{"formula": "NiPd7Cu4Sn4", "sg": "P-43m", "xc": "SCAN+rVV10", "N(E) within ~0.4 eV of EF [states/eV per atom]": 0.417}
{"formula": "Ca2Mg3Pd", "sg": "R-3m", "xc": "AM05", "N(E) within ~0.4 eV of EF [states/eV per atom]": 0.628}
{"formula": "B6C", "sg": "R-3m", "case": "substitutional gallium impurity at the carbon site (Ga_C), 1 in 8", "xc": "DFT-PBEsol", "N(E) within ~0.4 eV of EF [states/eV per atom]": 0.080}
{"formula": "Ge2Si5C5Sn2", "sg": "R3m", "case": "In substituting for Ge (site 2 of 2), 1 in 6", "xc": "DFT-PBEsol", "remark": "doubtful: it relaxed to a cell whose proportions differ from the given one's by over 8%", "N(E) within ~0.4 eV of EF [states/eV per atom]": 0.179}
{"formula": "CeNi9Si2", "sg": "I4_1/amd", "case": "substitutional cobalt impurity at the nickel site (Co_Ni) (12-fold site), 1 in 18", "xc": "rMS-RPBEl", "N(E) within ~0.4 eV of EF [states/eV per atom]": 1.103}
{"formula": "Re3As7", "sg": "Im-3m", "xc": "DFT-HSE06", "N(E) within ~0.4 eV of EF [states/eV per atom]": 0.377}
{"formula": "PtPd6Au", "sg": "P4/mmm", "xc": "HSEsol", "N(E) within ~0.4 eV of EF [states/eV per atom]": 1.113}
{"formula": "Y4AsP2Sb", "sg": "Cmmm", "xc": "DFT-HSE06", "N(E) within ~0.4 eV of EF [states/eV per atom]": 0.070}
{"formula": "MoMnFeGa", "sg": "F-43m", "case": "substitutional germanium impurity at the gallium site (Ge_Ga), 1 in 8", "xc": "DFT-r2SCAN", "N(E) within ~0.4 eV of EF [states/eV per atom]": 0.336}
{"formula": "RuWO5", "sg": "Pmma", "xc": "rev-vdW-DF2", "N(E) within ~0.4 eV of EF [states/eV per atom]": 0.260}
{"formula": "MgAu6In", "sg": "P-6m2", "xc": "DFT-HSE06", "remark": "doubtful", "N(E) within ~0.4 eV of EF [states/eV per atom]": 0.270}
{"formula": "TiSn3S4Te4", "sg": "C2", "xc": "mBEEF", "N(E) within ~0.4 eV of EF [states/eV per atom]": 0.344}
{"formula": "Ir7Zn", "sg": "Fm-3m", "case": "neutral carbon interstitial defect (C_i), 32-atom cell", "xc": "SCAN+rVV10", "remark": "doubtful", "N(E) within ~0.4 eV of EF [states/eV per atom]": 0.728}
{"formula": "Hf6InN", "sg": "R-3", "xc": "DFT-PBEsol", "N(E) within ~0.4 eV of EF [states/eV per atom]": 0.816}
{"formula": "D022 Pd3In", "xc": "DFT-PBEsol", "remark": "doubtful: the average over energy may be far from the value at the Fermi level itself, and can even change the other way", "N(E) within ~0.4 eV of EF [states/eV per atom]": 0.595}
{"formula": "WVS2Se2", "sg": "Pm", "xc": "DFT-r2SCAN", "N(E) within ~0.4 eV of EF [states/eV per atom]": 0.185, "spin polarisation of the electronic states near the Fermi level [%]": -43.77, "maximum site-projected spin moment [μB]": 0.971}
{"formula": "Sc2SnS4", "sg": "P4/mmm", "xc": "DFT-PBEsol", "N(E) within ~0.4 eV of EF [states/eV per atom]": 0.320, "G_VRH [GPa]": 38.18, "modulus of elasticity (Hill average) [GPa]": 98.71, "elastic stiffness constant C11 [GPa]": 172.3, "elastic stiffness constant C12 [GPa]": 14.27, "elastic stiffness constant C13 [GPa]": 36.01}
{"formula": "Hf3Zr3CN5", "sg": "Pmm2", "case": "neutral hafnium vacancy (V_Hf) (site 2 of 3), 24-atom cell", "xc": "DFT-r2SCAN", "N(E) within ~0.4 eV of EF [states/eV per atom]": 0.244}
{"formula": "La3Se4", "sg": "I-43d", "xc": "DFT (LDA)", "N(E) within ~0.4 eV of EF [states/eV per atom]": 0.577}
{"formula": "Zr3NbN4", "sg": "R-3m", "case": "substitutional molybdenum impurity at the niobium site (Mo_Nb), 1 in 4", "xc": "DFT-PBEsol", "N(E) within ~0.4 eV of EF [states/eV per atom]": 0.353}
{"formula": "Mg3RhAl3Si2", "sg": "P31m", "xc": "TM", "N(E) within ~0.4 eV of EF [states/eV per atom]": 0.332}
{"formula": "Ba4ScPb3O12", "sg": "Im-3m", "xc": "DFT-HSE06", "N(E) within ~0.4 eV of EF [states/eV per atom]": 0.483}
{"formula": "CoCuSn4", "sg": "P4/mmm", "case": "substitutional iron impurity at the copper site (Fe_Cu), 1 in 4", "xc": "r2SCAN+rVV10", "N(E) within ~0.4 eV of EF [states/eV per atom]": 0.446}
{"formula": "YIrAsO", "sg": "P4/nmm", "xc": "DFT-r2SCAN", "N(E) within ~0.4 eV of EF [states/eV per atom]": 0.285}
{"formula": "Pt2Pd4GeSi2", "sg": "P1", "case": "neutral germanium on the silicon site (Ge_Si) (site 2 of 2), 27-atom cell", "xc": "DFT-PBEsol", "N(E) within ~0.4 eV of EF [states/eV per atom]": 0.217}
{"formula": "Pd8AuSn2", "sg": "Immm", "case": "neutral palladium vacancy (V_Pd) (next to 1 Au, 8 Pd and 3 Sn), 33-atom cell", "xc": "DFT-r2SCAN", "N(E) within ~0.4 eV of EF [states/eV per atom]": 0.399}
{"formula": "Hf4Ti2Si3Ge", "sg": "Amm2", "xc": "SCAN+rVV10", "N(E) within ~0.4 eV of EF [states/eV per atom]": 0.744, "alloy formation enthalpy from the P4/mbm parent compounds Hf2TiSi2 and Hf2TiGe2 [meV per atom]": 1.349}
{"formula": "1T-titanium diselenide", "xc": "r2SCAN+rVV10", "N(E) within ~0.4 eV of EF [states/eV per atom]": 0.285}
{"formula": "Zr2Co3Si5", "sg": "C2/c", "case": "neutral silicon on the cobalt site (Si_Co) (5-fold site), 40-atom cell", "xc": "DFT-r2SCAN", "N(E) within ~0.4 eV of EF [states/eV per atom]": 0.304, "spin polarisation of the electronic states near the Fermi level [%]": -2.33, "net spin magnetisation per cell [μB]": 1.562, "maximum site-projected spin moment [μB]": 0.506}
{"formula": "MoN (molybdenum mononitride)", "sg": "P3m1", "case": "substitutional vanadium impurity at the molybdenum site, 1 in 18", "xc": "HSEsol", "N(E) within ~0.4 eV of EF [states/eV per atom]": 0.425}
{"formula": "LiBa3Ru2O9", "sg": "P-3m1", "case": "neutral barium vacancy (V_Ba) (site 1 of 2), 30-atom cell", "xc": "DFT-r2SCAN", "N(E) within ~0.4 eV of EF [states/eV per atom]": 0.577}
{"formula": "Cr3Si-type Mo3Sn", "case": "substitutional tantalum impurity at the molybdenum site (Ta_Mo), 1 in 24", "xc": "HSEsol", "N(E) within ~0.4 eV of EF [states/eV per atom]": 0.459}